Simulation summary

Compound & Space group & System & Method & Remark & Result \\
\hline
NaLiZnO2(100) surface & C2/m & 10.5 Å film & SCAN+rVV10 & doubtful: it includes the strain energy of another functional's geometry & surface energy γ 0.66 J m⁻² \\
GaB2P2Sb & P3m1 & - & r2SCAN & - & electron band mass 0.33 m0 \\
Ni4Al(001) surface & Imma & 5.9 Å film & HSE06 & doubtful: it includes the strain energy of another functional's geometry & surface energy γ 1.42 J m⁻² \\
lithium stannate(100) surface & Cmc2_1 & 10.1 Å film & r2SCAN+rVV10 & - & theoretical smallest valence-to-conduction band gap at the same k-point 2.837 eV \\
K4AuCuAs2 & C2/m & Mg_Au center, 1 in 4 & HSE06 & - & theoretical widest band gap in the vicinity of the Fermi level 1.407 eV; theoretical occupied-unoccupied gap 0.000 eV \\
Ti5Ta2Pd & Fmm2 & neutral V_Ta center, 32-atom cell, from the pure elements & PBEsol & - & formation energy 1.49 eV \\
Hf2GeSiO8 & Cmmm & - & LC-ωPBE & - & theoretical widest band gap in the vicinity of the Fermi level 8.944 eV; theoretical occupied-unoccupied gap 8.944 eV \\
ScHfRuCo(110) surface & F-43m & 6.7 Å film & MACE-MPA-0 (machine-learned potential) & - & surface energy γ 1.86 J m⁻² \\
Ti2Ag3 & P4/nmm & - & PBEsol+DMFT & - & largest paramagnetic-state d-shell local moment at long times 0.627 μ_B; max. d-shell μ_inst 1.783 μ_B; mass enhancement factor 1.636 \\
LuFeNO & P4/mmm & (110) surface, 4.6 Å film & PBEsol+SOC & - & surface energy γ 0.80 J m⁻² \\
SrPb2F6 & Immm & - & r2SCAN+rVV10+SOC & - & volume 16.7 Å^3/atom \\
Hf2CSb & R-3m & N_C center, 1 in 7 & r2SCAN & - & mean density of states in a window of roughly ±0.4 eV centred on EF 0.482 states/eV per atom \\